Computed values

Crystal & Space group & Case & Theory & Remark & Result \\
\hline
hafnium oxide (HfO$_2$) & Pca2$_1$ & titanium–hydrogen defect pair (Ti$_{\mathrm{Hf}}$–H$_{\mathrm{i}}$), charge 0, spin 1/2, about C1 symmetry, nucleus: Ti with 7 O at 2.08 to 2.34 Å and 1 H at 2.30 Å, part of the defect and with the most spin & r²SCAN on HSE06 geometries & transition-metal guests' couplings missed their lab check; much of the isotropic part may be the PAW potential's error; the electron may be partly the host's own; the orbital term is left out, and may be large; in a test radical the isotropic part was over 25% off the all-electron value & A$_{iso}$(⁴⁷Ti) 26.1 MHz \\
anatase titanium dioxide & I4$_1$/amd & scandium substituting for titanium (Sc$_{\mathrm{Ti}}$), charge 0, spin 1/2, about C2v symmetry, nucleus: Ti with 6 O at 1.83 to 2.09 Å, 2.09 Å from the atom with the most spin, mean of 2 alike & r²SCAN on HSE06 geometries & a lower, rearranged state exists; in a test radical the isotropic part was over 25% off the all-electron value & A$_{iso}$(⁴⁷Ti) 4.34 MHz; ⁴⁷Ti anisotropic hyperfine coupling b (A∥ = a + 2b) -0.21 MHz \\